formula; symmetry; functional; remark; ΔH_mix relative to PtSi (Pnma) and PtGe (Pnma) [meV/atom]
Pt2SiGe; Pmc21; DFT-r2SCAN; doubtful: it includes the strain energy of another functional's geometry; 14.86